Calculated properties

We ran r2SCAN on the (100) surface of BaPtZnSn2 (space group P4/nmm) (ending in BaPtZnSn2 over BaPtZnSn2) and found that its surface energy is 0.8 J/m².
We ran r2SCAN+rVV10 on CaNi (space group #166) and found that its nearest neighbours (Ni–Ni) is 2.26 Å and its nearest neighbours (Ca–Ni) is 2.94 Å.
We ran r2SCAN on the (010) surface of Ba2SrTi3O9 (space group Cmm2) (ending in half a plane of O over BaTiO, 2 O and SrTiO, from the bulk band edges) and found that its electron affinity is 3.7 eV.
When the (001) surface of Cu2ZnGaTe4 (space group I-42m) (ending in half a plane of Cu over 2 Te) is calculated with r2SCAN+rVV10, the work function is 5.3 eV.
We ran r2SCAN+rVV10 with HSE06 band edges on a Co dopant on a Zn site (Co_Zn) in AlCuTe4Zn2 (space group #121) (growth conditions most conducive to defect formation) and found that its formation energy with Fermi level at valence band top (charge 0) is 0.33 eV, its formation energy with Fermi level at valence band top (charge -1) is 1.62 eV and its formation energy with Fermi level at valence band top (charge -2) is 4.44 eV.
When a Zn-on-Si antisite (Zn_Si) in O4SiZn2-III (space group #62) (growth conditions most conducive to defect formation) is calculated with r2SCAN with HSE06 band edges (remark: further charges may be stable), the formation energy with Fermi level at valence band top (charge -1) is 5.96 eV and the formation energy with Fermi level at valence band top (charge -2) is 9.16 eV.
When a pair made of a F dopant on an O site and a Ge dopant on an Al site (F_O–Ge_Al) in sapphire (Al2O3) is calculated with r2SCAN (remark: some electrons of F_O–Ge_Al(-3) may be the host's own), the binding energy (positive if they attract) (F_O(-1) + Ge_Al(-2) → F_O–Ge_Al(-3)) is 2.25 eV.
When a N dopant on an O site (N_O) in BaNbO6Sb (space group #163) is calculated with r2SCAN with HSE06 band edges, the unpaired electrons (charge +3) is 0.00, the unpaired electrons (charge +2) is 1, the unpaired electrons (charge +1) is 0.00, the unpaired electrons (charge 0) is 1 and the unpaired electrons (charge -1) is 0.00.